compound & symmetry & case & functional & mean lattice thermal conductivity κL at 300 K (BTE, machine learning potential) [W/m-K] & MLIP-BTE lattice thermal conductivity κL in the best-conducting direction at 300 K [W/m-K] & min. principal κL (300 K, BTE, MLIP) [W/m-K] & max/min LTC anisotropy at 300 K (MLIP-BTE) & average isotopically pure lattice thermal conductivity at 300 K (BTE, machine-learning potential) [W/m-K] & MLIP-BTE average phonon linewidth normalized by frequency at 300 K [%] \\
\hline
Mg2HgTe3 & Cc & temperature: 300 & Boltzmann equation in PET-MAD, on a structure that the potential relaxed and DFT didn't & 1.46 & 1.71 & 1.04 & 1.64 & 1.47 & 2.31 \\
BaNiMn3O8 & R-3m & temperature: 300 & Boltzmann equation in PET-OMat, on a structure that the potential relaxed and DFT didn't & 11.22 & 14.20 & 5.27 & 2.69 & 11.37 & 0.91 \\
Mg3TeO6 & R-3 & temperature: 300 & Boltzmann equation in PET-MAD, on a structure that the potential relaxed and DFT didn't & 7.89 & 8.21 & 7.26 & 1.13 & 7.98 & 1.70 \\
MgSe & F-43m & temperature: 300 & Boltzmann equation in PET-MAD, on a structure that the potential relaxed and DFT didn't & 24.73 & 24.73 & 24.73 & 1.00 & 27.55 & 0.67 \\